With HSE06@PBE, we obtain for a sheet of Sn2PtS4Se2 (+0.8% biaxial strain in its plane) a calculated minimum direct band gap of 2.402 eV. Calculations on hexagonal molybdenum phosphide (ε_[11-20] = +3.6%, uniaxial) with DFT-r2SCAN yield a DOS within ~0.2 eV of E_F of 0.422 states/eV per atom and an average band velocity magnitude at E_F of 5.774 10⁵ m/s.